an alpha-Sn(110) slab (Fd3̄m, no. 227) (11.8 Å thick hydrogen-passivated film) was studied in DFT-r2SCAN, where its CBM depth below vacuum equals 4.05 eV.
Within DFT-PBE, Ta substituting for Zr (TaZr) (site 2 of 2) in Zr₃HfO₈ (Pmm2, no. 25) (sublattice concentration 1/6) (remark: doubtful) is found to have a ⟨dNN⟩ (dopant site, 4-fold coordination) of 1.996 angstrom.